wz-AlN:Li,P with 16.7% Li and 16.7% P as percentages of all cation sites, zero external stress, single Al₃₂Li₈P₈N₄₈ SQS cell, concerted ferroelectric switching via layered hexagonal geometry | HSE06 on r2SCAN+rVV10 geometries (remark: not checked against measurements) | switching barrier 209.9 meV per formula unit
first transition state in the aqueous cleavage of the Si-O bond of Si-OH at a corner of the cage Si4O6, whose other corners bear H (a cluster model of SiO2) by OH⁻, 3 further explicit waters, etchant at 1 mol/L, associative path; at this point: Si-O forms and 2 H transfers | B3LYP-D4/C-PCM | Si-O distance (bond to the leaving group) 1.607 Å | magnitude of the imaginary frequency 157 cm-1 | Si-O distance (forming bond) 2.220 Å | angle between the forming bond and the bond to the leaving group 84 degrees
InP (F-43m), C on In's site at the In core of the 30° Shockley partial, Burgers vector 1/6⟨112⟩, line along ⟨110⟩, glide plane (111), core structure: glide set, with its core atoms paired along the line, one defect per 16.7 Å of line | HSE06 on r2SCAN geometries (remark: the same calculation in r2SCAN missed its lab check in Si) | binding energy to the dislocation (positive if they attract, charge 0) 1.51 eV
Ge-I, Cu_Ge, at the measured lattice, charge -1, spin 1, about C3v symmetry, nucleus: Ge with 1 Cu at 2.35 Å and 3 Ge at 2.44 to 2.46 Å, 2.35 Å from the atom with the most spin, mean of 3 alike | HSE06 (remark: the ground state is unsure; probably depends on the cell's size; sensitive to the k-mesh; the isotropic part lacks core polarization) | isotropic ⁷³Ge hyperfine coupling a -33.4 MHz | axial ⁷³Ge hyperfine coupling b (A∥ = a + 2b) -5.02 MHz